We ran r2SCAN+rVV10 on trigonal bismuth aluminum sulfide BiAlS2 in P3m1, trigonal and found that its band centre from the Fermi level (filled shells, S 3p) is -3.78 eV. When monoclinic Ta2MoSeS5 in Cm, monoclinic is calculated with r2SCAN+rVV10, the band centre from the Fermi level (filled shells, S 3p) is -3.26 eV. We ran r2SCAN+rVV10 on monoclinic thallium mercury gold telluride TlHgAuTe2 in P2/c, monoclinic and found that its band centre from the Fermi level (filled shells, Au 5d) is -4.07 eV, its electrons per atom (filled shells, Te 5s) is 1.9, its band centre from the Fermi level (filled shells, Te 5s) is -11.30 eV, its electrons per atom (filled shells, Te 5p) is 4.5 and its band centre from the Fermi level (filled shells, Te 5p) is -2.65 eV. We ran r2SCAN+rVV10 on rhombohedral La8AuAs3Te4 in R-3m, rhombohedral and found that its band centre from the Fermi level (filled shells, As 4s) is -10.50 eV, its electrons per atom (filled shells, As 4p) is 3.8, its band centre from the Fermi level (filled shells, As 4p) is -2.51 eV, its electrons per atom (filled shells, Te 5s) is 1.6, its band centre from the Fermi level (filled shells, Te 5s) is -11.88 eV and its electrons per atom (filled shells, Te 5p) is 4.4. When rhombohedral potassium cerium titanium sulfide K3Ce3TiS8 in R-3m, rhombohedral is calculated with r2SCAN+rVV10, the band centre from the Fermi level (filled shells, Ti 3d) is -3.70 eV, the electrons per atom (filled shells, S 3p) is 4.8 and the band centre from the Fermi level (filled shells, S 3p) is -3.14 eV. We ran r2SCAN+rVV10 on monoclinic La6As3P2Te in C2/m, monoclinic and found that its band centre from the Fermi level (filled shells, Te 5p) is -3.58 eV. When HfTi3C2Sb2 in P3m1 is calculated with r2SCAN meta-GGA, the band centre from the Fermi level (filled shells, Sb 5s) is -10.07 eV, the electrons per atom (filled shells, Sb 5p) is 3.5 and the band centre from the Fermi level (filled shells, Sb 5p) is -3.79 eV. We ran r2SCAN meta-GGA on orthorhombic CuInTiSe2S in Cmcm, orthorhombic and found that its band centre from the Fermi level (filled shells, Ti 3d) is -3.03 eV, its electrons per atom (filled shells, Se 4p) is 4.6, its band centre from the Fermi level (filled shells, Se 4p) is -3.43 eV, its electrons per atom (filled shells, S 3p) is 4.8 and its band centre from the Fermi level (filled shells, S 3p) is -4.30 eV. We ran r2SCAN+rVV10 on hexagonal cesium ytterbium sulfide CsYbS2 in P63/mmc, hexagonal and found that its band centre from the Fermi level (filled shells, S 3p) is -1.64 eV. We ran r2SCAN meta-GGA on Eu3Pd4As4 in Pmmm and found that its band centre from the Fermi level (filled shells, As 4s) is -11.47 eV, its electrons per atom (filled shells, As 4p) is 3.6 and its band centre from the Fermi level (filled shells, As 4p) is -3.47 eV. When RbRhNp2S4 in Cmcm is calculated with r2SCAN meta-GGA, the band centre from the Fermi level (filled shells, Np 5f) is -0.85 eV, the electrons per atom (filled shells, S 3p) is 4.5 and the band centre from the Fermi level (filled shells, S 3p) is -3.78 eV. We ran r2SCAN+rVV10 on trigonal GeSb4Te4 in P-3m1, trigonal and found that its band centre from the Fermi level (filled shells, Sb 5p) is -3.81 eV, its electrons per atom (filled shells, Te 5s) is 1.8, its band centre from the Fermi level (filled shells, Te 5s) is -11.82 eV, its electrons per atom (filled shells, Te 5p) is 4.2 and its band centre from the Fermi level (filled shells, Te 5p) is -3.38 eV.